Relaxed structures from a DFT study of a regular O atom near the interface of SiO2 on Si(110)

They can include metastable forms and reference structures, such as a clean host or a free molecule. Learned potentials proposed many of the starting structures, and made any amorphous part.

A reaction's end (H7O73Si152, charge +1), relaxed in r2SCAN:
232
Lattice="10.8886 0 0 0 11.5491 0 -0.1241 0.8352 31.0585" pbc="T T T"
Si 1.484 4.083 0.534
Si 7.797 9.922 0.526
Si 1.536 0.317 0.58
Si 7.949 2.172 0.61
Si 7.976 6.084 0.616
Si 1.467 7.894 0.625
Si 2.851 6.005 0.656
Si 2.748 9.866 0.679
Si 6.563 0.3 0.836
Si 2.908 2.222 0.76
Si 6.689 4.138 0.839
Si 6.589 7.95 0.815
H 8.631 9.686 1.827
Si 9.493 2.202 2.441
Si 0.021 4.114 2.438
Si 0.066 0.346 2.479
Si 9.513 6.043 2.451
Si 0.077 7.898 2.554
Si 4.073 6.038 2.677
Si 3.99 9.885 2.685
Si 5.339 0.249 2.79
Si 4.056 2.216 2.784
Si 5.417 4.123 2.776
Si 5.381 8.002 2.787
Si 9.786 9.899 2.906
Si 1.315 0.284 4.529
Si 8.193 2.199 4.463
Si 1.289 4.127 4.478
Si 8.2 6.039 4.466
Si 6.832 0.278 4.589
Si 2.651 2.216 4.623
Si 6.84 4.122 4.6
Si 2.682 6.025 4.56
Si 1.336 7.949 4.564
Si 6.843 7.962 4.604
Si 2.654 9.896 4.586
Si 8.191 9.899 4.645
Si 9.508 2.198 6.43
Si 10.861 4.126 6.435
Si 9.505 6.047 6.439
Si -0.021 0.28 6.474
Si 5.436 0.273 6.492
Si 4.069 2.203 6.502
Si 5.449 4.119 6.5
Si 4.076 6.037 6.469
Si -0.019 7.959 6.491
Si 5.437 7.969 6.499
Si 4.068 9.897 6.479
Si 9.533 9.896 6.557
Si 1.359 0.275 8.392
Si 6.782 0.275 8.418
Si 2.714 2.202 8.418
Si 8.145 2.197 8.364
Si 1.348 4.123 8.363
Si 6.788 4.121 8.423
Si 2.719 6.042 8.394
Si 8.14 6.05 8.37
Si 1.36 7.966 8.405
Si 6.778 7.969 8.432
Si 2.716 9.895 8.413
Si 8.136 9.895 8.442
Si 4.064 2.199 10.343
Si 9.514 2.195 10.284
Si -0.02 4.126 10.286
Si 5.426 4.122 10.342
Si 4.068 6.046 10.325
Si 9.511 6.052 10.288
Si -0.007 7.97 10.33
Si 9.521 9.892 10.338
Si -0.014 11.82 10.314
Si 5.421 11.821 10.337
Si 5.425 7.973 10.36
Si 4.065 9.895 10.35
Si 2.685 2.197 12.247
Si 8.148 2.193 12.207
Si 1.336 4.13 12.215
Si 2.703 6.05 12.238
Si 8.152 6.053 12.214
Si 1.337 11.815 12.249
Si 6.795 11.81 12.244
Si 6.795 4.124 12.252
Si 1.343 7.974 12.27
Si 6.792 7.982 12.284
Si 2.703 9.898 12.28
Si 8.163 9.894 12.255
Si 4.074 2.182 14.14
Si 9.524 2.191 14.109
Si -0.023 4.122 14.135
Si 4.089 6.066 14.142
Si 9.506 6.059 14.132
Si 5.416 4.111 14.165
Si -0.016 7.974 14.204
Si 5.42 7.993 14.215
Si 4.043 9.903 14.23
Si 9.505 9.89 14.187
Si -0.019 11.815 14.177
Si 5.422 11.82 14.157
Si 8.209 2.198 16.037
Si 1.462 4.103 15.964
Si 2.718 6.063 16.034
Si 8.074 6.052 15.994
Si 2.773 2.162 16.081
Si 6.785 4.094 16.073
Si 8.08 9.905 16.064
Si 1.326 11.847 16.119
Si 6.785 11.853 16.068
Si 1.307 7.966 16.168
Si 6.709 7.988 16.195
Si 2.673 9.898 16.183
Si 9.503 5.941 17.813
Si 9.632 2.327 17.938
Si 0.17 4.191 17.86
Si 4.119 2.181 18.029
Si 5.452 4.111 18.031
Si 4.028 5.986 17.974
Si 10.687 7.96 18.016
Si 9.42 9.955 17.966
Si 5.458 11.797 18.013
Si -0.052 11.819 18.054
Si 5.285 7.939 18.157
Si 3.993 9.974 18.169
O 8.582 2.764 19.138
O 8.585 5.521 19.126
H 3.209 2.184 19.214
O 0.994 4.337 19.295
O 3.077 5.963 19.316
O 6.438 11.708 19.334
O 6.366 4.139 19.412
O 8.53 10.068 19.355
O 0.857 11.605 19.412
O 6.097 7.667 19.585
O 3.126 10.28 19.552
Si 7.955 4.146 19.716
Si 1.894 5.334 20.21
Si 0.276 7.921 20.305
Si 7.435 10.838 20.257
Si 1.766 10.657 20.365
O 1.021 6.558 20.803
O 1.057 9.265 20.775
H 9.835 7.948 20.943
Si 6.096 8.184 21.111
O 6.653 9.704 21.108
O 8.309 4.136 21.268
O 8.111 11.873 21.297
O 2.504 4.504 21.441
O 1.962 11.462 21.743
O 4.604 8.224 21.76
O 6.956 7.202 22.093
O 4.965 3.992 22.341
O 3.122 2.098 22.369
Si 3.372 3.691 22.503
Si 8.745 4.614 22.725
Si 7.718 0.842 22.777
O 6.627 2.025 22.753
O 9.184 6.181 22.805
Si 2.101 0.985 22.941
O 9.991 3.743 23.245
Si 8.079 7.275 23.274
O 0.73 1.704 23.421
Si 6.1 3.42 23.36
Si 4.412 8.341 23.364
O 9.047 1.294 23.549
O 8.386 8.87 23.452
O 7.385 4.379 23.597
O 7.023 11.188 23.574
O 3.152 9.261 23.74
Si 10.229 2.304 23.952
O 2.946 4.066 24.032
O 4.105 6.861 23.97
O 5.773 8.958 24.011
Si 7.192 9.725 24.183
O 2.693 11.776 24.252
H 0.36 9.231 24.457
O 0.763 10.082 24.64
Si 2.367 10.265 24.74
O 5.355 3.265 24.805
O 7.796 6.847 24.834
Si 3.91 3.8 25.313
Si 3.605 6.686 25.503
O 10.138 2.539 25.565
O 1.999 6.936 25.623
O 7.527 9.922 25.757
O 10.273 7.157 25.889
O 9.056 4.883 26.121
O 4.017 5.23 26.078
Si 8.794 6.478 26.055
O 3.265 2.687 26.276
O 4.371 7.836 26.332
O 2.863 10.018 26.272
H 6.553 12.245 26.262
Si 9.459 3.437 26.723
Si 0.791 7.034 26.687
Si 6.708 10.887 26.779
Si 4.036 9.239 27.061
O 5.284 10.232 27.09
O 8.123 2.785 27.39
O 8.124 7.046 27.413
O 1.373 1.313 27.547
O 1.006 8.31 27.646
Si 2.638 2.301 27.693
O 0.838 5.775 27.677
O 10.458 3.58 27.997
O 7.48 10.923 28.208
O 9.879 12.048 28.333
O 2.16 3.645 28.468
O 9.689 9.438 28.474
O 3.719 1.515 28.614
Si 0.773 4.468 28.593
O 3.762 8.789 28.603
O 7.429 4.945 28.729
Si 0.559 12.129 28.724
O 5.923 2.869 28.842
Si 7.46 3.346 28.754
Si 7.411 6.545 28.76
O 5.881 7.086 28.84
Si 0.367 9.183 28.819
Si 8.941 10.825 28.821
O 1.12 10.618 28.9
Si 4.676 7.878 29.581
Si 4.773 2.117 29.67
O 8.298 2.872 30.079
O 8.279 7.018 30.066
O 0.688 1.331 30.16
O 0.536 4.85 30.152
O 0.475 8.517 30.291
O 3.701 6.849 30.371
O 8.816 10.892 30.449
O 5.46 0.954 30.562
H 3.564 10.711 30.596
O 3.987 3.11 30.68
O 5.366 8.872 30.655
H 5.612 5.034 30.763

A reaction's end (H7O73Si152, charge +1), relaxed in HSE06:
232
Lattice="10.8886 0 0 0 11.5491 0 -0.1241 0.8352 31.0585" pbc="T T T"
Si 1.529 4.1 0.522
Si 1.529 0.319 0.622
Si 7.989 2.219 0.64
Si 7.992 6.047 0.644
Si 2.884 6.043 0.671
Si 1.46 7.893 0.681
Si 2.737 9.866 0.712
Si 2.913 2.213 0.775
Si 8.27 9.637 0.83
Si 6.432 0.506 0.934
Si 6.672 4.138 0.869
Si 6.662 7.948 0.859
H 7.295 10.797 1.297
Si 0.054 4.11 2.439
Si 0.051 0.3 2.499
Si 9.53 2.194 2.463
Si 9.537 6.025 2.467
Si 0.069 7.902 2.591
Si 4.07 6.053 2.702
Si 3.982 9.881 2.704
Si 9.66 9.863 2.671
Si 3.997 2.274 2.828
Si 5.408 4.139 2.808
Si 5.389 8.005 2.795
Si 5.24 0.303 2.873
Si 1.304 0.28 4.526
Si 8.194 2.202 4.462
Si 1.278 4.141 4.498
Si 8.203 6.037 4.469
Si 8.191 9.89 4.543
Si 6.833 0.277 4.583
Si 6.845 4.124 4.616
Si 2.68 6.032 4.581
Si 1.332 7.944 4.578
Si 6.843 7.962 4.607
Si 2.645 9.892 4.603
Si 2.612 2.226 4.663
Si 9.508 2.197 6.429
Si 10.846 4.135 6.443
Si 9.497 6.054 6.445
Si 5.439 0.272 6.489
Si 10.859 0.273 6.464
Si 4.07 2.201 6.506
Si 5.447 4.117 6.508
Si 4.079 6.035 6.477
Si 5.437 7.967 6.499
Si 10.858 7.967 6.49
Si 4.071 9.895 6.482
Si 9.511 9.898 6.489
Si 1.353 0.27 8.38
Si 6.784 0.272 8.412
Si 2.709 2.197 8.414
Si 8.144 2.195 8.36
Si 1.347 4.122 8.358
Si 6.789 4.119 8.423
Si 2.712 6.045 8.391
Si 8.133 6.051 8.369
Si 1.355 7.97 8.398
Si 6.777 7.973 8.428
Si 2.715 9.895 8.41
Si 8.138 9.894 8.401
Si 4.062 2.196 10.333
Si 9.515 2.193 10.275
Si -0.021 4.125 10.278
Si 5.421 4.121 10.333
Si 4.066 6.048 10.317
Si 9.511 6.051 10.278
Si -0.009 7.97 10.32
Si 4.064 9.895 10.343
Si 9.518 9.891 10.307
Si -0.015 11.816 10.301
Si 5.42 11.82 10.327
Si 5.423 7.974 10.353
Si 2.682 2.194 12.232
Si 8.147 2.191 12.192
Si 1.337 4.129 12.204
Si 6.795 4.123 12.237
Si 2.703 6.05 12.228
Si 8.151 6.051 12.2
Si 8.164 9.892 12.229
Si 1.337 11.81 12.233
Si 6.797 11.807 12.23
Si 1.343 7.973 12.256
Si 6.793 7.98 12.272
Si 2.703 9.896 12.268
Si 4.077 2.178 14.117
Si 9.528 2.188 14.088
Si -0.023 4.12 14.12
Si 5.415 4.109 14.144
Si 4.09 6.066 14.129
Si 9.507 6.057 14.113
Si 5.424 11.817 14.139
Si -0.016 7.972 14.186
Si 5.423 7.991 14.203
Si 4.045 9.899 14.215
Si 9.505 9.886 14.163
Si -0.019 11.81 14.157
Si 1.468 4.101 15.943
Si 8.215 2.194 16.015
Si 6.795 4.088 16.039
Si 8.075 6.049 15.971
Si 2.72 6.062 16.021
Si 8.081 9.901 16.042
Si 6.79 11.85 16.046
Si 2.777 2.159 16.054
Si 1.304 7.962 16.149
Si 1.331 11.843 16.092
Si 6.709 7.984 16.184
Si 2.671 9.893 16.161
Si 0.18 4.19 17.84
Si 9.506 5.933 17.788
Si 9.644 2.326 17.91
Si 9.421 9.963 17.944
Si 4.129 2.175 17.992
Si 5.466 4.099 17.991
Si 4.038 5.97 17.957
Si 10.677 7.959 17.991
Si -0.041 11.819 18.025
Si 5.459 11.788 17.986
Si 5.279 7.932 18.148
Si 3.989 9.97 18.146
O 8.604 2.756 19.116
O 8.592 5.505 19.098
H 3.224 2.188 19.178
O 0.999 4.335 19.276
O 3.11 5.908 19.309
O 8.542 10.1 19.335
O 6.424 11.691 19.314
O 6.38 4.118 19.368
O 0.863 11.61 19.383
O 3.127 10.288 19.526
O 6.081 7.668 19.581
Si 7.964 4.132 19.686
Si 1.906 5.318 20.196
Si 7.433 10.842 20.239
Si 0.289 7.917 20.274
Si 1.766 10.66 20.337
O 1.06 9.265 20.731
O 1.051 6.564 20.762
H 9.858 7.931 20.93
Si 6.111 8.18 21.106
O 6.674 9.693 21.085
O 8.301 4.126 21.241
O 8.079 11.889 21.287
O 2.481 4.498 21.451
O 1.945 11.451 21.725
O 4.632 8.22 21.779
O 6.979 7.202 22.083
O 4.932 3.961 22.347
O 3.075 2.09 22.365
Si 3.339 3.674 22.511
Si 8.722 4.593 22.703
Si 7.692 0.825 22.778
O 6.599 2.004 22.787
O 9.181 6.152 22.794
Si 2.065 0.966 22.93
O 9.95 3.709 23.236
Si 8.095 7.259 23.271
O 0.689 1.673 23.408
Si 6.073 3.409 23.366
Si 4.447 8.337 23.381
O 8.417 8.849 23.447
O 9.016 1.266 23.562
O 7.354 4.377 23.564
O 7.012 11.152 23.551
O 3.213 9.286 23.753
Si 10.198 2.279 23.951
O 2.928 4.042 24.045
O 4.102 6.872 23.998
O 5.822 8.911 24.03
Si 7.227 9.703 24.179
O 2.66 11.771 24.246
H 0.422 9.161 24.424
O 0.79 10.018 24.632
Si 2.383 10.255 24.744
O 5.342 3.282 24.818
O 7.83 6.835 24.836
Si 3.894 3.802 25.327
Si 3.606 6.705 25.531
O 10.125 2.523 25.563
O 2.01 6.994 25.662
O 7.585 9.933 25.74
O 10.292 7.125 25.92
O 9.056 4.865 26.127
O 3.987 5.235 26.084
Si 8.81 6.459 26.067
H 6.639 0.724 26.215
O 3.272 2.689 26.309
O 2.872 10.014 26.28
O 4.385 7.839 26.368
Si 9.477 3.429 26.73
Si 0.802 7.039 26.727
Si 6.757 10.913 26.737
O 5.311 10.281 26.98
Si 4.08 9.271 27.051
O 8.154 2.786 27.428
O 8.149 7.018 27.432
O 1.397 1.288 27.598
Si 2.662 2.277 27.726
O 0.918 5.758 27.68
O 0.947 8.297 27.719
O 10.498 3.59 27.982
O 7.481 10.947 28.186
O 9.881 12.05 28.376
O 2.188 3.612 28.516
O 3.756 1.486 28.634
Si 0.813 4.46 28.6
O 3.868 8.884 28.618
O 9.643 9.456 28.596
O 7.393 4.94 28.745
Si 7.475 3.346 28.78
Si 7.431 6.538 28.783
Si 0.56 12.117 28.768
O 5.954 2.828 28.872
O 5.925 7.126 28.87
Si 0.325 9.182 28.89
O 1.1 10.603 28.949
Si 8.905 10.863 28.874
Si 4.769 7.98 29.612
Si 4.812 2.067 29.691
O 8.313 2.9 30.114
O 8.303 6.971 30.098
O 0.689 1.319 30.198
O 0.567 4.861 30.151
O 3.787 6.988 30.435
O 0.444 8.527 30.362
O 8.726 11.009 30.489
O 5.549 0.926 30.604
O 5.531 8.98 30.638
H 3.565 10.7 30.637
O 4.04 3.026 30.74
H 5.606 5.017 30.785

A reaction's end (H7O73Si152, charge +1), relaxed in HSE06:
232
Lattice="10.8886 0 0 0 11.5491 0 -0.1241 0.8352 31.0585" pbc="T T T"
Si 1.52 4.102 0.546
Si 1.523 0.32 0.626
Si 8.008 6.113 0.647
Si 7.927 2.18 0.726
Si 2.896 6.031 0.713
Si 1.483 7.89 0.714
Si 2.746 9.874 0.731
Si 2.908 2.22 0.792
Si 6.705 8.049 0.803
Si 6.696 4.173 0.857
Si 7.99 10.023 0.911
Si 6.547 0.292 0.961
Si 0.042 0.323 2.509
Si 9.526 2.219 2.488
Si 0.044 4.135 2.451
Si 9.536 6.056 2.474
Si 0.021 7.962 2.569
Si 9.585 9.926 2.619
Si 4.107 6.059 2.716
Si 3.988 9.89 2.727
Si 4.036 2.25 2.821
Si 5.429 4.133 2.8
Si 5.415 8.03 2.757
Si 5.287 0.279 2.867
Si 1.311 0.296 4.526
Si 8.197 2.21 4.487
Si 1.296 4.156 4.491
Si 8.2 6.056 4.472
Si 6.831 0.287 4.611
Si 2.632 2.235 4.648
Si 6.852 4.134 4.62
Si 2.678 6.065 4.57
Si 1.306 7.975 4.558
Si 6.844 7.985 4.594
Si 2.64 9.903 4.611
Si 8.194 9.914 4.553
Si 9.517 2.209 6.441
Si 10.857 4.146 6.438
Si 9.501 6.064 6.443
Si -0.022 0.286 6.466
Si 5.434 0.287 6.505
Si 4.069 2.216 6.508
Si 5.442 4.136 6.503
Si 4.072 6.057 6.472
Si 5.438 7.983 6.49
Si 10.861 7.977 6.489
Si 4.069 9.908 6.488
Si 9.52 9.909 6.491
Si 1.358 0.281 8.383
Si 6.786 0.283 8.419
Si 2.71 2.21 8.415
Si 8.145 2.209 8.364
Si 1.349 4.135 8.36
Si 6.786 4.132 8.42
Si 2.716 6.056 8.393
Si 8.136 6.061 8.367
Si 1.357 7.979 8.398
Si 6.78 7.983 8.42
Si 2.716 9.904 8.415
Si 8.14 9.905 8.399
Si -0.015 0.276 10.301
Si 5.423 0.278 10.334
Si 4.064 2.204 10.334
Si 9.516 2.202 10.277
Si -0.02 4.134 10.278
Si 5.424 4.129 10.334
Si 4.07 6.056 10.318
Si 9.511 6.06 10.278
Si -0.009 7.978 10.319
Si 5.427 7.981 10.349
Si 4.067 9.902 10.347
Si 9.52 9.899 10.306
Si 2.683 2.2 12.233
Si 8.149 2.197 12.195
Si 1.339 4.135 12.203
Si 6.797 4.128 12.238
Si 2.704 6.055 12.229
Si 8.153 6.056 12.2
Si 8.166 9.897 12.229
Si 1.338 11.815 12.233
Si 6.799 11.812 12.235
Si 1.344 7.978 12.255
Si 6.796 7.986 12.27
Si 2.705 9.901 12.27
Si 4.079 2.18 14.118
Si 9.53 2.189 14.089
Si -0.021 4.122 14.119
Si 5.416 4.111 14.145
Si 4.092 6.068 14.129
Si 9.509 6.06 14.113
Si 5.425 11.819 14.143
Si -0.014 7.974 14.185
Si 5.424 7.993 14.2
Si 4.046 9.901 14.217
Si 9.507 9.888 14.163
Si -0.016 11.813 14.158
Si 1.472 4.1 15.94
Si 8.214 2.191 16.012
Si 6.797 4.088 16.041
Si 2.724 6.061 16.023
Si 8.075 6.05 15.97
Si 8.081 9.9 16.04
Si 2.781 2.158 16.057
Si 1.309 7.962 16.146
Si 1.335 11.843 16.094
Si 6.787 11.847 16.052
Si 6.708 7.984 16.182
Si 2.675 9.892 16.164
Si 0.179 4.187 17.833
Si 9.507 5.931 17.782
Si 9.645 2.321 17.902
Si 9.423 9.957 17.939
Si 4.133 2.175 17.997
Si 5.473 4.097 17.996
Si 4.041 5.964 17.96
Si 10.682 7.955 17.986
Si -0.041 11.815 18.023
Si 5.456 11.783 17.995
Si 5.279 7.928 18.147
Si 3.984 9.965 18.155
O 8.603 2.748 19.108
O 8.597 5.501 19.096
H 3.226 2.19 19.183
O 0.994 4.331 19.271
O 3.115 5.895 19.315
O 8.543 10.088 19.332
O 6.423 11.683 19.324
O 6.387 4.117 19.377
O 0.855 11.604 19.39
O 3.114 10.273 19.538
O 6.09 7.661 19.576
Si 7.973 4.127 19.682
Si 1.904 5.309 20.192
Si 7.437 10.829 20.237
Si 0.283 7.904 20.267
Si 1.751 10.649 20.342
O 1.035 9.26 20.749
O 1.055 6.558 20.761
H 9.85 7.907 20.921
Si 6.115 8.168 21.102
O 6.681 9.681 21.09
O 8.334 4.112 21.232
O 8.094 11.869 21.287
O 2.466 4.478 21.447
O 1.912 11.431 21.743
O 4.632 8.207 21.767
O 6.979 7.19 22.084
O 4.924 3.939 22.326
O 3.064 2.071 22.371
Si 3.331 3.658 22.503
Si 8.728 4.584 22.699
Si 7.692 0.812 22.77
O 6.606 1.995 22.768
O 9.184 6.143 22.8
Si 2.054 0.952 22.941
Si 6.072 3.4 23.341
O 9.941 3.694 23.261
Si 8.09 7.241 23.276
O 0.678 1.653 23.428
Si 4.435 8.324 23.366
O 7.346 4.376 23.536
O 8.412 8.835 23.456
O 7.002 11.14 23.54
O 9.012 1.243 23.572
O 3.215 9.293 23.737
Si 10.186 2.263 23.969
O 2.932 4.03 24.039
O 4.071 6.863 23.979
O 5.811 8.895 24.018
H 0.369 9.611 23.966
Si 7.212 9.69 24.165
O 2.635 11.742 24.253
O 5.353 3.273 24.797
O 7.804 6.809 24.835
O 0.813 9.846 24.78
Si 2.386 10.222 24.765
Si 3.909 3.798 25.314
Si 3.599 6.696 25.521
O 10.109 2.491 25.584
O 2.012 6.99 25.691
O 7.556 9.932 25.73
O 10.264 7.031 25.899
O 8.975 4.802 26.131
O 4 5.23 26.068
Si 8.776 6.403 26.064
H 6.543 0.706 26.178
O 3.306 2.684 26.303
O 4.41 7.828 26.332
O 2.892 9.999 26.294
Si 0.768 7.042 26.712
Si 6.717 10.908 26.716
Si 9.466 3.399 26.754
Si 4.082 9.226 27.065
O 5.317 10.236 27.062
O 8.128 6.967 27.437
O 8.179 2.726 27.499
O 1.467 1.282 27.598
Si 2.71 2.301 27.732
O 0.916 5.8 27.718
O 0.816 8.335 27.672
O 10.512 3.604 27.976
O 7.51 10.998 28.135
O 9.957 12.048 28.262
O 2.199 3.636 28.492
O 3.799 1.525 28.647
Si 0.824 4.479 28.604
O 3.85 8.778 28.61
Si 0.624 12.106 28.747
Si 7.465 6.498 28.822
O 9.611 9.49 28.813
Si 8.937 10.929 28.783
O 5.969 2.884 28.928
Si 7.517 3.299 28.856
O 7.564 4.894 28.876
O 5.928 7.017 28.898
Si 0.327 9.17 28.931
O 1.117 10.582 28.944
Si 4.782 7.916 29.619
Si 4.825 2.103 29.743
O 8.332 7.023 30.1
O 0.66 1.287 30.192
O 8.309 2.711 30.186
O 0.576 4.847 30.162
H 8.71 0.867 30.402
O 0.528 8.474 30.36
O 8.706 11.425 30.418
O 3.801 6.961 30.477
O 5.535 0.947 30.624
O 5.561 8.967 30.577
O 4.01 3.076 30.737
H 3.571 10.702 30.652
H 5.614 5.034 30.788
